Al1 I6 Rh1 in C2 / DFT (LDA) / ΔH_f -0.99 eV atom⁻¹
Au1 Cu1 Hf2 Zr8 in I4/mmm / DFT-PBEsol / average DOS within approximately ±0.4 eV of the Fermi level 1.084 states/eV per atom / max. Γ phonon freq. (computed cell) 207.9 cm^-1 / E_mix (ref. HfZr4Cu and HfZr4Au, both P4/mmm) 5.058 meV per atom
Cu2 V1 Zn1 in P4/mmm / DFT-PBEsol / single-crystal elastic constant C13 140.6 GPa / single-crystal elastic constant C33 207.5 GPa / single-crystal elastic constant C44 104.7 GPa / direction-averaged ω_p 6.313 eV / ω_p (basal plane) 7.002 eV / Drude plasma energy ħω_p along the c axis 4.636 eV
Al2 Ga1 N4 Y1 in Pmm2, +1.2% axial strain in the [010] direction / DFT-PBEsol / ε_s 11.2